NbWMo2 (P2/m) (+2% biaxial strain in the (001) plane) was studied in PET-OMat-S (machine-learned potential), where its volume per atom equals 16.8 A^3/atom.

GeSiO4 (Cmmm) (+1% (001) biaxial strain) was studied in DFT-PBEsol, where its total energy per atom referenced to zero strain equals 2.032 meV per atom and its avg. in-plane stress (+ = tension) equals 4.172 GPa.

GaAlP2 (Pmc21) (uniaxial strain ∥ [001]: +1.2%) was studied in DFT-PBE, where its effective mass of electrons equals 0.28 mₑ.

Within DFT-r2SCAN, cubic Cs3Sb is found to have a hole eff. mass (directional harmonic avg.) of 0.811 mₑ.

LiLaTe2O8 (I-4) was studied in mBJ, where its theoretical E_g (direct) equals 4.326 eV.

TiSiC2 (P63mc) (uniaxial strain ∥ [0001]: +1.5%) was studied in LAK, where its volume per atom equals 12.1 A^3/atom.

Within DFT-r2SCAN, Ge2BiSb3Te8 (Pm) (+4.5% shear strain between [100] and [010]) is found to have a total energy per atom referenced to zero strain of 3.040 meV per atom and a stress in shear of 0.729 GPa.

ZnSnO3 (C2/m) was studied in DFT-PBEsol, where its ΔH_f equals -1.58 eV/atom.